1. ordered In<sub>0.5</sub>Al<sub>0.5</sub>N in P3m1, Pb<sub>In</sub> (site 3 of 3), 1-in-9 replacement: r²SCAN energy of substitution 2.60 eV
2. Al2Ni in P-3m1, neutral Al vacancy, 27-atom cell, Ni-rich: LDA (remark: doubtful: it includes the strain energy of another functional's geometry) formation energy 1.49 eV